{"compound": "InMgY2N", "space_group": "P4/mmm, No. 123", "method": "DFT (r2SCAN)", "remark": "metallic, and in good metals electrons carry most of the heat", "B/G": 1.28, "longitudinal wave speed cL [km s⁻¹]": 5.80, "shear wave velocity [km s⁻¹]": 3.58, "mean sound speed [km s⁻¹]": 3.95, "Debye temperature θD [K]": 431, "minimum lattice contribution to the thermal conductivity [W/m-K]": 0.97}
{"compound": "CaBi2F12", "space_group": "P-1", "method": "r2SCAN+rVV10", "B/G": 2.09, "longitudinal wave speed cL [km s⁻¹]": 2.52, "shear wave velocity [km s⁻¹]": 1.36, "mean sound speed [km s⁻¹]": 1.52, "Debye temperature θD [K]": 185, "minimum lattice contribution to the thermal conductivity [W/m-K]": 0.49}
{"compound": "CoPTe", "space_group": "Pca21", "method": "DFT (r2SCAN)", "B/G": 1.21, "longitudinal wave speed cL [km s⁻¹]": 5.99, "shear wave velocity [km s⁻¹]": 3.75, "mean sound speed [km s⁻¹]": 4.13, "Debye temperature θD [K]": 481, "minimum lattice contribution to the thermal conductivity [W/m-K]": 1.1}
{"compound": "Sr4As2Se", "space_group": "Fd-3m, No. 227", "method": "r2SCAN+rVV10", "B/G": 3.70, "longitudinal wave speed cL [km s⁻¹]": 3.52, "shear wave velocity [km s⁻¹]": 1.57, "mean sound speed [km s⁻¹]": 1.77, "Debye temperature θD [K]": 156, "minimum lattice contribution to the thermal conductivity [W/m-K]": 0.33}
{"compound": "CrAgF4", "space_group": "P2_1/c, No. 14", "method": "r2SCAN+U", "B/G": 2.25, "longitudinal wave speed cL [km s⁻¹]": 4.39, "shear wave velocity [km s⁻¹]": 2.32, "mean sound speed [km s⁻¹]": 2.59, "Debye temperature θD [K]": 329, "minimum lattice contribution to the thermal conductivity [W/m-K]": 0.91}
{"compound": "La3FeZn", "space_group": "C2/m", "method": "DFT (r2SCAN)", "remark": "metallic, and in good metals electrons carry most of the heat", "B/G": 2.73, "longitudinal wave speed cL [km s⁻¹]": 2.76, "shear wave velocity [km s⁻¹]": 1.37, "mean sound speed [km s⁻¹]": 1.53, "Debye temperature θD [K]": 150, "minimum lattice contribution to the thermal conductivity [W/m-K]": 0.33}
{"compound": "Mg2PdAl3", "space_group": "P63/mmc", "method": "DFT (r2SCAN)", "remark": "metallic, and in good metals electrons carry most of the heat", "B/G": 1.75, "longitudinal wave speed cL [km s⁻¹]": 6.51, "shear wave velocity [km s⁻¹]": 3.71, "mean sound speed [km s⁻¹]": 4.12, "Debye temperature θD [K]": 477, "minimum lattice contribution to the thermal conductivity [W/m-K]": 1.2}
{"compound": "Pt8Pd2Ta", "space_group": "C2/m, No. 12", "method": "DFT (r2SCAN)", "remark": "metallic, and in good metals electrons carry most of the heat", "B/G": 3.10, "longitudinal wave speed cL [km s⁻¹]": 4.31, "shear wave velocity [km s⁻¹]": 2.05, "mean sound speed [km s⁻¹]": 2.31, "Debye temperature θD [K]": 276, "minimum lattice contribution to the thermal conductivity [W/m-K]": 0.76}
{"compound": "AgCuTi", "space_group": "P4/nmm, No. 129", "method": "DFT (r2SCAN)", "remark": "metallic, and in good metals electrons carry most of the heat", "B/G": 2.72, "longitudinal wave speed cL [km s⁻¹]": 4.81, "shear wave velocity [km s⁻¹]": 2.39, "mean sound speed [km s⁻¹]": 2.68, "Debye temperature θD [K]": 322, "minimum lattice contribution to the thermal conductivity [W/m-K]": 0.87}
{"compound": "C9H8MgN2O6", "space_group": "Cc, No. 9", "method": "r2SCAN+rVV10", "B/G": 2.25, "longitudinal wave speed cL [km s⁻¹]": 4.45, "shear wave velocity [km s⁻¹]": 2.35, "mean sound speed [km s⁻¹]": 2.63, "Debye temperature θD [K]": 370, "minimum lattice contribution to the thermal conductivity [W/m-K]": 1.1}
{"compound": "Cu6HfY", "space_group": "Pmm2, No. 25", "method": "DFT (r2SCAN)", "remark": "metallic, and in good metals electrons carry most of the heat", "B/G": 3.44, "longitudinal wave speed cL [km s⁻¹]": 4.17, "shear wave velocity [km s⁻¹]": 1.91, "mean sound speed [km s⁻¹]": 2.15, "Debye temperature θD [K]": 260, "minimum lattice contribution to the thermal conductivity [W/m-K]": 0.73}
{"compound": "Zn2Pd3Zr", "space_group": "P4/mmm, No. 123", "method": "DFT (r2SCAN)", "remark": "metallic, and in good metals electrons carry most of the heat", "B/G": 3.38, "longitudinal wave speed cL [km s⁻¹]": 4.68, "shear wave velocity [km s⁻¹]": 2.16, "mean sound speed [km s⁻¹]": 2.43, "Debye temperature θD [K]": 291, "minimum lattice contribution to the thermal conductivity [W/m-K]": 0.81}
{"compound": "ScY3La4S8", "space_group": "R-3m, No. 166", "method": "DFT (r2SCAN)", "remark": "metallic, and in good metals electrons carry most of the heat", "B/G": 1.97, "longitudinal wave speed cL [km s⁻¹]": 5.46, "shear wave velocity [km s⁻¹]": 3.00, "mean sound speed [km s⁻¹]": 3.35, "Debye temperature θD [K]": 352, "minimum lattice contribution to the thermal conductivity [W/m-K]": 0.79}
{"compound": "Ni3CoSc4", "space_group": "P4/mmm, No. 123", "method": "DFT (r2SCAN)", "remark": "metallic, and in good metals electrons carry most of the heat", "B/G": 2.01, "longitudinal wave speed cL [km s⁻¹]": 5.81, "shear wave velocity [km s⁻¹]": 3.18, "mean sound speed [km s⁻¹]": 3.54, "Debye temperature θD [K]": 422, "minimum lattice contribution to the thermal conductivity [W/m-K]": 1.1}
{"compound": "AlZn3Au4Ca2", "space_group": "P-4m2, No. 115", "method": "DFT (r2SCAN)", "remark": "metallic, and in good metals electrons carry most of the heat", "B/G": 7.89, "longitudinal wave speed cL [km s⁻¹]": 3.18, "shear wave velocity [km s⁻¹]": 1.05, "mean sound speed [km s⁻¹]": 1.19, "Debye temperature θD [K]": 131, "minimum lattice contribution to the thermal conductivity [W/m-K]": 0.40}
{"compound": "ZnPdNb", "space_group": "Cmcm, No. 63", "method": "DFT (r2SCAN)", "remark": "metallic, and in good metals electrons carry most of the heat", "B/G": 2.61, "longitudinal wave speed cL [km s⁻¹]": 5.08, "shear wave velocity [km s⁻¹]": 2.56, "mean sound speed [km s⁻¹]": 2.87, "Debye temperature θD [K]": 344, "minimum lattice contribution to the thermal conductivity [W/m-K]": 0.92}